{"formula": "the gas-phase dissociation RuBr(CO)2 → RuBr(CO) + CO", "xc": "r²SCAN-D4//ωB97X-D3(BJ)", "remark": "not checked against measurements; a ground state's spin is unsure", "bond dissociation energy (BDE) at 0 K [eV]": 2.56}
{"formula": "NiSi", "sg": "Pnma", "case": "0.2 at.% excess Si", "xc": "RPBE + dilute-defect thermodynamics", "remark": "the same calculation in r2SCAN missed its lab check on diffusion in compounds", "Q_eff (Si vacancy, ∥ c, 300 °C), formation plus migration [eV]": 3.77, "E_a,eff for Ni_i-mediated diffusion along [001] at 300 °C (formation + migration) [eV]": 4.13, "E_a,eff for Si_i-mediated diffusion along [001] at 300 °C (formation + migration) [eV]": 2.54}
{"formula": "gas-phase abstraction Ni(acac)2 + Cl → Ni(CH3C(O)CHC(CH2)O)(acac) + HCl", "case": "acac: acetylacetonate", "xc": "transition-state theory with Eckart tunneling on PBE0-D3(BJ)//ωB97X-D3(BJ)", "remark": "not checked against measurements; a ground state's spin is unsure", "log10 k at 100 °C (high-pressure limit, k in cm³ molecule⁻¹ s⁻¹)": -9.4, "log10 k at 200 °C (high-pressure limit, k in cm³ molecule⁻¹ s⁻¹)": -9.4, "log10 k at 300 °C (high-pressure limit, k in cm³ molecule⁻¹ s⁻¹)": -9.5, "log10 k at 400 °C (high-pressure limit, k in cm³ molecule⁻¹ s⁻¹)": -9.7}
{"formula": "monolayer H-terminated Si(110) (one H per top Si atom) after adsorbing 1.6 HCl molecules per nm²", "case": "removal of one surface atom as SiCl2(g), 1.25 nm² cell", "xc": "RPBE//r²SCAN+rVV10", "remark": "not checked against measurements; a rebuilt layer, which a real surface needn't reach; an upper bound", "minimum removal energy over the sites sampled, any ligands coming from the surface [eV]": 1.04}
{"formula": "Cd-doped tetragonal (P42/nmc) HfO2 with Cd on 3.12% of cation sites and compensating vacancies on 1.56% of O sites", "case": "stress-free, one quasi-random Hf31CdO63 cell", "xc": "HSE", "remark": "not checked against measurements; the tetragonal cell is distorted, and is tetragonal only on average; the cell is held, and may deform if free", "ε_∞ (mean)": 4.39}
{"formula": "ZrO2 with the monoclinic P21/c structure and 6.25% cationic substitution by Si", "case": "clamped to the polar phase's (111) plane at -1% biaxial strain, in its own lowest orientation, one quasi-random Zr30Si2O64 cell", "xc": "r²SCAN+rVV10", "remark": "the monoclinic phase is strongly distorted", "Q_Bader(Si), mean [e]": 3.29, "Q_Bader(Zr), mean [e]": 2.69, "Q_Bader(O), mean [e]": -1.36}
{"formula": "amorphous mixed oxide of indium, gallium and zinc in the atomic proportions 3:1:1", "case": "O atom (bonded to 2 In and 1 Ga; 2.65 Å from the defect) at an O vacancy (charge +2; the missing O was bonded to 3 In; nearest metals In at 2.6 Å, In at 2.6 Å, In at 2.7 Å, In at 3.1 Å and In at 3.5 Å)", "xc": "HSE06 on r²SCAN geometries", "remark": "such values missed their lab check; a learned potential made the glass", "¹⁷O NMR quadrupolar coupling parameter C_Q [MHz]": 4.95}
{"formula": "amorphous Si3N4 with 4.3 F and 4.3 NH per nm²", "case": "surface N atom (bonded to H and 2 Si; 1.8 Å below the surface's top heavy atom; one of 5 alike)", "xc": "HSE06 ΔSCF on r²SCAN+rVV10 geometries", "remark": "its lab check passed, but had no case like this; one small patch, and a learned potential made the glass; the surface is metastable, as it has a lower form", "N 1s ionization potential (IP, relative to vacuum, aligned to one experimental line) [eV]": 403.45, "N 1s CLS relative to the substrate component [eV]": 0.54}